DFT results

crystal  symmetry  method  remark  E_form [eV atom⁻¹]
Ba2PdCuSb2  P-6m2  PET-OMAD-S (machine-learned potential)  -  -0.78
MgCdSeTe  R3m  MS0  -  -0.86
CaMgAu2  P4/mmm, tetragonal  r2SCAN  -  -0.71
ordered K1.5Li0.5O  Ibam, orthorhombic  r²SCAN+D3(BJ)  -  -1.34
TiRu2  Cmmm, orthorhombic  rSCAN  doubtful: it includes the strain energy of another functional's geometry  -0.29
ordered Hg0.5Mg0.5Se  P3m1, trigonal  HSE06  -  -0.86
YIn5O9  Cm, monoclinic  SevenNet-0+D3(BJ) (machine-learned potential)  -  -1.95
InGaAl2P2Sb2  P2, monoclinic  HSE06  -  -0.34